Simulation summary

According to DFT (r2SCAN), Ni2ZrSb (space group Fm-3m) has a net magnetic moment μ of 0.00 μB per atom.
At the DFT (r2SCAN) level, IrSn2Sb (space group Cmce) shows a net magnetic moment μ of 0.00 μB per atom.